Computed values

| Formula | Symmetry | Method | Colour CIELAB (L*) | Colour CIELAB (a*) | Colour CIELAB (b*) | Colour CIELAB (C*) |
|---|---|---|---|---|---|---|
| Sc2PtZn3 | Fmmm | DFT (r2SCAN) | 77 | 6 | 5 | 8 |
| ScNi2RhB | P4/mmm | DFT (r2SCAN) | 78 | 3 | 6 | 6 |
| ScMg2In | Amm2 | DFT (r2SCAN) | 81 | 2 | 4 | 5 |
| B | P42/nnm | DFT (r2SCAN) | 51 | 15 | -8 | 17 |
| Mg7Ag2 | P-3m1 | DFT (r2SCAN) | 94 | 0.00 | -1 | 1 |
| Y4Pd2O | P21/m | DFT (r2SCAN) | 71 | 5 | 7 | 9 |
| Ni2PdGa | P4/mmm | DFT (r2SCAN) | 86 | 0.00 | 4 | 4 |
| Ti2PdC | R3m | DFT (r2SCAN) | 72 | 5 | 2 | 5 |
| NaIr3B2 | P6/mmm | DFT (r2SCAN) | 66 | 5 | -7 | 9 |
| AuGeTe2 | Pmm2 | r2SCAN+rVV10 | 89 | 1 | 1 | 1 |
| ScFe4Ru | F-43m | DFT (r2SCAN) | 82 | 4 | 6 | 7 |
| CsCl-type TiCu | - | DFT (r2SCAN) | 74 | -3 | 6 | 7 |